{"compound": "MgO", "space_group": "Fm-3m", "system": "Ga(Mg)-V(Mg), charge +1, spin 1, about C2v symmetry, nucleus: Mg with 6 O at 2.06 to 2.14 Å, 2.14 Å from the atom with the most spin, mean of 4 alike", "method": "r²SCAN on HSE06 geometries", "remark": "the isotropic part lacks core polarization", "²⁵Mg isotropic hyperfine coupling constant [MHz]": 1.02, "anisotropic ²⁵Mg hyperfine coupling constant b (A∥ = a + 2b) [MHz]": -0.07}